In experiments on SiP2 (phase not stated), the bulk modulus is 128.4 GPa (298 K). Calculations on orthorhombic SiP2 [Pbam] with r2SCAN+rVV10 yield a bulk modulus of 26 GPa.

Calculations on the GeC6As2H18Cl4 (010) surface [P21/c] with r2SCAN+rVV10 yield a surface energy of 0.15 J/m².

Calculations on La6Ni6Zn6H [P-6] (no spin) with r2SCAN yield a density of 7.29 g/cm³, a cohesive energy of 3.65 eV/atom and a states at Fermi level of 0.64 per eV per atom.

Calculations on a neutral oxygen monovacancy in strontium lead titanium oxide (SrPbTi2O6) [Amm2] (O-rich regime) with r2SCAN+U yield a formation energy of 5.37 eV.

With r2SCAN+rVV10, we obtain for Heusler Ni2NbGa [Fm-3m] a shear modulus of 50 GPa and a Young's modulus of 140 GPa.

Calculations on a (10-11) slab of PdAu6 intermetallic [R-3m] with PBEsol yield a surface energy of 1.30 J/m².

Calculations on yttrium magnesium nickel germanide (YMgNi2Ge2) [P-3m1] with PBEsol yield a volume of 16.0 Å³ per atom.

With r2SCAN+U+rVV10, we obtain for a (110) slab of NiFe2O4 (NFO) [P4122] (remark: may be polar) a surface energy of 1.87 J/m².

With r2SCAN, we obtain for K2HoMoO8P [Ibca] a shear modulus of 26 GPa and a Young's modulus of 68 GPa.

In the lab, AlN (P63mc) shows a formation enthalpy of -76.1 kcal/mol (298 K, dissociation pressure). Calculations on wurtzite aluminium nitride [P63mc] with r2SCAN yield a formation energy of -1.64 eV per atom.

Calculations on TlAlTe2 [I4/mcm] with HSE06 yield a calculated least direct gap of 1.01 eV.

Calculations on the HgAg2GeTe2S2 (111) surface [Fmm2] with r2SCAN+rVV10 (remark: perhaps lowered by a distortion) yield a surface energy of 0.42 J/m².